Formula	Space group	Functional	Result
Li2Pt3Cd7	P-3m1	r²SCAN	net moment 0.00 μB per atom
CsP	#19	r²SCAN+rVV10	volume 34.0 Å³ per atom